First-principles data

Compound & Symmetry & Functional & Result \\
\hline
Y2Pd2In & P4/mbm & DFT-r2SCAN & 5p orbital population per In atom (occupied states) 2.3; indium 5p band centre (filled states only, Fermi level at zero) -2.14 eV \\
ScPd$_4$Ga & C2/m, no. 12 & DFT-r2SCAN & mean net atomic charge of Sc from Bader analysis 1.63 e; mean net atomic charge of Pd from Bader analysis -0.53 e; mean net atomic charge of Ga from Bader analysis 0.47 e \\